First-principles data

We ran r2SCAN meta-GGA on PbSr$_{3}$S$_{4}$ [No. 221] and found that its magnetic moment per atom is 0.00 μB/atom.
When ZrSnO3 [R-3] is calculated with r2SCAN+rVV10, the magnetic moment per atom is 0.00 μB/atom.
We ran r2SCAN+rVV10 on ordered AuBr$_{0.5}$Cl$_{0.5}$ [No. 35] and found that its magnetic moment per atom is 0.00 μB/atom.
We ran r2SCAN meta-GGA on SrPo$_{6}$Te$_{2}$ [No. 129] and found that its magnetic moment per atom is 0.00 μB/atom.
When Ga3Si5P2 [Pmm2] is calculated with r2SCAN meta-GGA, the magnetic moment per atom is 0.00 μB/atom.
We ran r2SCAN meta-GGA on YbNiH3 [Pm-3m] and found that its magnetic moment per atom is 0.00 μB/atom.
When Pd$_{2}$SrP$_{2}$ [No. 123] is calculated with r2SCAN meta-GGA, the magnetic moment per atom is 0.00 μB/atom.
When SnRh [No. 191] is calculated with r2SCAN meta-GGA, the magnetic moment per atom is 0.00 μB/atom.
We ran r2SCAN meta-GGA on PbTe$_{2}$ [No. 156] and found that its magnetic moment per atom is 0.00 μB/atom.
We ran r2SCAN meta-GGA on Li$_{3}$Be$_{2}$N$_{5}$ [No. 7] and found that its magnetic moment per atom is 0.00 μB/atom.
When Sc$_{2}$CN [No. 166] is calculated with r2SCAN meta-GGA (remark: the magnetic order is undecided), the magnetic moment per atom is 0.08 μB/atom.
We ran r2SCAN meta-GGA on SnGaKO$_{4}$ [No. 33] and found that its magnetic moment per atom is 0.00 μB/atom.
We ran r2SCAN+rVV10 on SrMg5P4 [P-3m1] and found that its magnetic moment per atom is 0.00 μB/atom.
We ran DFT (PBE) on KPd3ZnS2 [R-3m] and found that its magnetic moment per atom is 0.00 μB/atom.
When manganese disulfide [No. 58] is calculated with r2SCAN+rVV10, the magnetic moment per atom is 0.00 μB/atom.
We ran r2SCAN meta-GGA on ordered Ga$_{0.5}$Al$_{0.5}$As [No. 115] and found that its magnetic moment per atom is 0.00 μB/atom.